When SrCaZnSbAs (No. 36) (at a temperature of 600 K) is calculated with r²SCAN+rVV10, the median free path (heat carriers) is 13 nm, the median speed (heat carriers) is 2.2 km/s and the median lifetime (heat carriers) is 5.1 ps.
When scandium gallium oxide (ScGaO3) (No. 15) (at a temperature of 300 K) is calculated with DFT-r2SCAN, the median free path (heat carriers) is 97 nm, the median speed (heat carriers) is 3.7 km/s and the median lifetime (heat carriers) is 23 ps.
When electron carriers in BaCdP2O7 (No. 2) is calculated with r²SCAN with spin–orbit coupling, the Seebeck coefficient at 300 K (doping 1e+18 per cm³) is -422 μV/K, the Seebeck coefficient at 300 K (doping 1e+19 per cm³) is -230 μV/K and the Seebeck coefficient at 300 K (doping 1e+20 per cm³) is -79 μV/K.
We ran DFT-r2SCAN on gallium aluminum nitride (GaAl3N4) (No. 215) (remark: signs depend on the cell's orientation) and found that its piezoelectric strain coefficient (d14) is 2.5 pC/N.
We ran DFT-r2SCAN on MoO3 (Pc) and found that its highest phonon frequency is 1025 cm-1, its highest longitudinal phonon frequency at gamma is 1025 cm-1, its mean phonon frequency is 409 cm-1, its Debye temperature of the mean phonon frequency is 785 K, its widest phonon gap is 239 cm-1 and its zero point energy is 76.1 meV/atom. In the lab, MoO3 (Pnma) shows a Debye temperature of 340 K (calorimetric, specific heat).
When PbFeP2O7 (No. 14) is calculated with r²SCAN+U, the rms displacement along one axis at 0 K (Pb) is 0.037 Å, the rms displacement along one axis at 0 K (Fe) is 0.044 Å, the rms displacement along one axis at 0 K (P) is 0.041 Å and the rms displacement along one axis at 0 K (O) is 0.061 Å.
We ran DFT-r2SCAN on strontium niobium oxide (Sr2Nb5O9) (No. 123) (remark: has imaginary modes) and found that its most imaginary phonon frequency is -32 cm-1.
When Fr2AgCmCl6 (Fm-3m) is calculated with r²SCAN+rVV10, the mean phonon frequency (Fr) is 37 cm-1, the mean phonon frequency (Ag) is 75 cm-1, the mean phonon frequency (Cm) is 87 cm-1 and the mean phonon frequency (Cl) is 134 cm-1.